Compound & Symmetry & Case & Method & Vacuum work function [eV] \\
\hline
ReCr2O6(001) surface & #136 & 9.0 Å thick & r2SCAN+rVV10 & 3.86 \\
Ca6Mg2O(111) surface & #225 & 5.8 Å thick & hybrid DFT (HSE06) & 3.32 \\
InTeS(100) surface & #63 & 7.8 Å thick & HSE12s+SOC & 5.26 \\
Sc5Al3(110) surface & #123 & 6.6 Å thick & DFT (r2SCAN) & 3.44 \\
AuZnGe(110) surface & #216 & 10.7 Å thick & r2SCAN+SOC & 4.73 \\
Mg4AgGa5(101) surface & #123 & 8.9 Å thick & DFT (LDA) & 4.07 \\
La5FeAg2 & - & film with its surfaces parallel to the (010) planes, thickness: approx. 12 Å, indexing: ordered cell, substitution: Y for outermost La & DFT (LDA) & 3.35 \\
Mg2Zr2Zn & - & (001) film, about 10 Å thick (on the ordered crystal's own axes) & vdW-DF2 & 3.17 \\